DFT results

compound, system, method, remark, result
amorphous TiO2 with 4.1×10¹⁴ OH/cm², "reaction O-H* + MoO2Cl2 → O-MoO2Cl* + HCl at a full inhibitor layer of butanethiol (bound by BuSH + OH* → C4H9S* + H2O; 2.7 per nm²), less one molecule per cell,, supercell area 1.46 nm², p_gas = 10 Pa", transition-state theory on r2SCAN+rVV10, not checked against measurements; one patch of a glass that a learned potential made; with estimated vibrations, "log₁₀ of the Arrhenius prefactor for the surface reaction starting from the adsorbed state, in s⁻¹, at 400 °C 13.2; log10 k_fwd (k_fwd in s⁻¹, adsorbed reactant) at 400 °C 4.5"
"amino-functionalized HfO2(001) (monoclinic phase, μ-NH2 coverage 3.8/nm², μ-OH coverage 3.8/nm²)", "reaction aniline → NHPh* + H* (by N-H scission), supercell area 1.06 nm², p_gas = 10 Pa", transition-state theory on r2SCAN+rVV10, this method missed its lab check on sticking probabilities; the slab has a lower form; with estimated vibrations, "log₁₀ of the Arrhenius prefactor for the surface reaction starting from the adsorbed state, in s⁻¹, at 250 °C 12.9; log10 k_fwd (k_fwd in s⁻¹, adsorbed reactant) at 250 °C 6.1"
bare Cu(111) surface, "reaction [C5H7N2]* + Ru(tmm)(CO)3 → [C5H7N2]Ru(tmm)(CO)2* + CO (Ru(tmm)(CO)3 = tricarbonyl(trimethylenemethane)ruthenium) at a full inhibitor layer of 1,3-dimethylimidazol-2-ylidene (bound by IMe → C5H7N2* + ½ H2; 3.4 per nm²), less one molecule per cell,, supercell area 1.48 nm², p_gas = 10 Pa", transition-state theory on r2SCAN+rVV10, "not checked against measurements; from a constrained structure, not a true saddle; with estimated vibrations", "log₁₀ of the Arrhenius prefactor for the surface reaction starting from the adsorbed state, in s⁻¹, at 250 °C 13.0; log10 k_fwd (k_fwd in s⁻¹, adsorbed reactant) at 250 °C -17.3"
bare Ru(0001) surface, "reaction Ru(dmbd)(CO)3 → C9H9O3Ru* + H* (by C-H scission; Ru(dmbd)(CO)3 = tricarbonyl(2,3-dimethylbutadiene)ruthenium) at a full inhibitor layer of butanal (bound by butanal → C4H7O* + ½ H2; 3.8 per nm²), less one molecule per cell,, supercell area 1.57 nm², p_gas = 10 Pa", transition-state theory on r2SCAN+rVV10, not checked against measurements; with estimated vibrations, "log₁₀ of the Arrhenius prefactor for the surface reaction starting from the adsorbed state, in s⁻¹, at 250 °C 13.1; log10 k_fwd (k_fwd in s⁻¹, adsorbed reactant) at 250 °C 1.6"
amorphous SiO2 with 4.1×10¹⁴ OH/cm², "reaction MoF6 → MoF5* + F* at a full inhibitor layer of butylphosphonic acid (bound by BuPO3H2 + OH* → PC4H10O3* + H2O; 3.4 per nm²), less one molecule per cell,, supercell area 1.45 nm², p_gas = 10 Pa", transition-state theory on r2SCAN+rVV10, not checked against measurements; an unconfirmed saddle; one patch of a glass that a learned potential made; the slab has a lower form; with estimated vibrations, "log₁₀ of the Arrhenius prefactor for the surface reaction starting from the adsorbed state, in s⁻¹, at 400 °C 13.2; log10 k_fwd (k_fwd in s⁻¹, adsorbed reactant) at 400 °C 2.3"
bare TiN(100), "reaction HfCl4 → HfCl3* + Cl* at a full inhibitor layer of bis(dimethylamino)dimethylsilane (bound by SiMe2(NMe2)2 → SiC4H12N* + C2H6N*; 1.1 per nm²), less one molecule per cell,, 1.78 nm² cell, gas at 10 Pa", transition-state theory on r2SCAN+rVV10, not checked against measurements; with estimated vibrations, "log₁₀ of the Arrhenius prefactor for the surface reaction starting from the adsorbed state, in s⁻¹, at 250 °C 13.1"
β-Si3N4(0001) with surface group densities of 6.0 nm⁻² (OH) and 6.0 nm⁻² (NH), "reaction O-[C3H9Si]* + Hf(NMe2)4 → O-Hf(NMe2)3* + [C3H9Si]NMe2 (Hf(NMe2)4 = tetrakis(dimethylamido)hafnium) at a full inhibitor layer of (dimethylamino)trimethylsilane (bound by SiMe3(NMe2) + H* → SiC3H9* + C2H7N; 2.0 per nm²), less one molecule per cell,, supercell area 1.50 nm², p_gas = 10 Pa", transition-state theory on r2SCAN+rVV10, not checked against measurements; an unconfirmed saddle; the slab has a lower form; with estimated vibrations, "log₁₀ of the Arrhenius prefactor for the surface reaction starting from the adsorbed state, in s⁻¹, at 250 °C 13.1; log10 k_fwd (k_fwd in s⁻¹, adsorbed reactant) at 250 °C -11.9"
"monoclinic ZrO2(-111), hydroxylated (4.5 bridging OH per nm²)", "reaction O-H* + Ru(tmm)(CO)3 → O-Ru(CO)3(tmm·H)* (Ru(tmm)(CO)3 = tricarbonyl(trimethylenemethane)ruthenium) at a full inhibitor layer of butylphosphonic acid (bound by BuPO3H2 + OH* → PC4H10O3* + H2O; 4.5 per nm²), less one molecule per cell,, supercell area 1.33 nm², p_gas = 10 Pa", transition-state theory on r2SCAN+rVV10, "not checked against measurements; a higher saddle may lie on the way; from a constrained structure, not a true saddle; the reference layer relaxed to a lower form; the true top may be higher; with estimated vibrations", "log₁₀ of the Arrhenius prefactor for the surface reaction starting from the adsorbed state, in s⁻¹, at 250 °C 13.2; log10 k_fwd (k_fwd in s⁻¹, adsorbed reactant) at 250 °C -16.6"